TiCu2AgS4 (I-42m), P at the S position, 1 out of 16 / DFT-PBEsol / density of states within about 0.4 eV of the Fermi level 0.427 states/eV per atom
VTi5C3N3 (Pm) / DFT (r2SCAN) / density of states within about 0.4 eV of the Fermi level 0.372 states/eV per atom
Tl2MgSiTe2Se2 (C2) / HSEsol / electron effective mass 0.31 m_e
ZrPdSb2 (P4/nmm) / DFT-PBEsol / volume 21 Å³/atom
PbSr4Se5 (I4/m), (100) face, slab thickness = 19.6 Å / DFT (r2SCAN) / electron affinity 2.2 eV
CrB-type YGe (Cmcm), (110) surface, 15.8 Å film / r²SCAN+D3(BJ) / surface energy 1.9 J/m2
Al5In2P4Sb3 (Cm), Sn at the In position (next to 4 P), 25% Sn substitution / DFT (r2SCAN) / lattice constant a 13.91 Å / lattice constant b 4.164 Å / lattice constant c 12.46 Å / mean distance from the doped site to its 4 nearest neighbours 2.678 Å / change in volume per atom 0.767 %
BaMgAg (Pnma), (001) surface, 4.5 Å film / HSE12s / density of states within about 0.2 eV of the Fermi level 0.797 states/eV per atom
Ba8Pt3Pd2 (C2/m) / DFT (r2SCAN) / calculated band gap 0.0 eV
Sc2Y2Ge2N (I4/mmm), (100) face, slab thickness = 8.5 Å / DFT (r2SCAN) / work function 3.2 eV
AlNi2Nb (P4/mmm), (110) face, slab thickness = 17.6 Å / DFT (r2SCAN) / density of states within about 0.2 eV of the Fermi level 0.635 states/eV per atom
Ta4IrC2 (Cmcm), neutral Ta vacancy (4-fold site), 42-atom cell, from the pure elements / BEEF-vdW (remark: doubtful: it includes the strain energy of another functional's geometry) / formation energy 4.6 eV
BiNa2Cs (Fm-3m), (110) face, slab thickness = 11.5 Å / DFT (r2SCAN) / ionization potential 2.4 eV
Al2GaPSb2 (Cm), (010) face, slab thickness = 6.3 Å / HSEsol / calculated smallest direct gap 0.925 eV
Zn4Cu2Mg (I4/mmm), (100) face, slab thickness = 9.5 Å / r²SCAN+D4 (remark: doubtful) / work function 4.1 eV
Al3Ni2Rh (P4/mmm) / MACE-MPA-0 (machine-learned potential) (remark: without LO-TO splitting) / highest zone-center phonon 345 cm-1